Calculated properties

[DFT-PBEsol] In₄AgAu₇Bi₂Sb₂ in #8 (remark: doubtful: the cell and its end members may not have kept one structure): alloy formation enthalpy from the Amm2 parent compounds In₂Au₄BiSb and In₂Ag₄BiSb = 0.785 meV/atom
[PET-OMAD-S (machine-learned potential)] In₂Ag₂Au₂BiSb in #38 (remark: doubtful: the cell and its end members may not have kept one structure): alloy formation enthalpy from the Amm2 parent compounds In₂Au₄BiSb and In₂Ag₄BiSb = 4.657 meV/atom